First-principles data

| Compound | Space group | System | Theory | Remark | Isotropic ²⁷Al HFCC [MHz] | ²⁷Al anisotropic hyperfine constant b (A∥ = a + 2b) [MHz] |
|---|---|---|---|---|---|---|
| wurtzite AlN | P63mc | vanadium (V, which isn't a vacancy) on Al's site, charge +1, spin 1/2, about Cs symmetry, nucleus: Al with 4 N at 1.87 to 1.92 Å, 3.15 Å from the atom with the most spin, mean of 2 alike | hybrid DFT (HSE06) | sensitive to the k-mesh; the isotropic part lacks core polarization | 12.3 | 1.27 |
| α-Al2O3 | - | Hf_Al-Hf_Al pair, charge 0, spin 1, about Ci symmetry, nucleus: Al with 6 O at 1.84 to 2.01 Å, 3.57 Å from the atom with the most spin, mean of 2 alike | hybrid DFT (HSE06) | the ground state is unsure; the isotropic part lacks core polarization | 6.45 | 0.45 |